{"formula": "Ca3(AsO4)2", "sg": "R-3c", "xc": "r²SCAN", "D_calc [g/cm³]": 3.85, "signed distance to the hull of all other phases (positive above) [meV per atom]": 36, "cohesion energy [eV/atom]": 5.13, "lab value": "Ca3(AsO4)2 (R3c): density 3.6 g/cm³ (298 K)"}
{"formula": "PdAuBi3", "sg": "Pm", "xc": "r2SCAN+rVV10", "D_calc [g/cm³]": 12.19, "signed distance to the hull of all other phases (positive above) [meV per atom]": 50, "cohesion energy [eV/atom]": 3.27, "density of states at the Fermi energy [per eV per atom]": 0.41}
{"formula": "HfPd3", "sg": "I4/mmm", "xc": "r²SCAN", "D_calc [g/cm³]": 12.99, "signed distance to the hull of all other phases (positive above) [meV per atom]": 72, "cohesion energy [eV/atom]": 5.47, "density of states at the Fermi energy [per eV per atom]": 0.34}
{"formula": "Sc3C2Cl", "sg": "P63/mmc", "xc": "r²SCAN", "D_calc [g/cm³]": 3.59, "signed distance to the hull of all other phases (positive above) [meV per atom]": -65, "cohesion energy [eV/atom]": 5.97}
{"formula": "LiNi2MnO4", "sg": "Cmmm", "xc": "r2SCAN+U", "D_calc [g/cm³]": 5.54, "signed distance to the hull of all other phases (positive above) [meV per atom]": 29}
{"formula": "GeSiHCl", "sg": "P3m1", "xc": "r²SCAN", "D_calc [g/cm³]": 2.55, "signed distance to the hull of all other phases (positive above) [meV per atom]": 107, "cohesion energy [eV/atom]": 3.40}
{"formula": "Ca2PbF6", "sg": "P-6", "xc": "r²SCAN", "D_calc [g/cm³]": 5.64, "signed distance to the hull of all other phases (positive above) [meV per atom]": 39, "cohesion energy [eV/atom]": 5.01}
{"formula": "Pt4Ag3Au5", "sg": "P-3m1", "xc": "r²SCAN", "D_calc [g/cm³]": 17.44, "signed distance to the hull of all other phases (positive above) [meV per atom]": 22, "cohesion energy [eV/atom]": 4.07, "density of states at the Fermi energy [per eV per atom]": 0.36}